First-principles data

Within LDA on r²SCAN+rVV10 geometries, an unsupported (111) nanosheet comprising 6 cationic layers of orthorhombic Pca21-ZrO$_{2}$ (polar c axis, 1 OH⁻ and 1 H⁺ on the positive and negative faces respectively, doping 1 Sr_Zr and 1 O vacancy per 46 Å², dopants at the negative-face surface cation layer) (remark: the same calculation in r2SCAN+rVV10 missed its lab check; includes a lasting rearrangement of the host; the doped film is only metastable with the dopants in the middle) is found to have a segregation energy from the film's middle (negative if favorable) of -2.533 eV per Sr. the 6-cation-layer unsupported (101) slab of anatase TiO$_{2}$ (space group I41/amd) (2×1 cell with bare faces: 1 Sr substituted for Ti, 1 V_O, 39 Å² cell, dopant layer = 2nd cation layer from the surface) was studied in PBEsol on r²SCAN+rVV10 geometries (remark: the same calculation in r2SCAN+rVV10 missed its lab check), where its segregation energy from the film's middle (negative if favorable) equals -0.556 eV per Sr.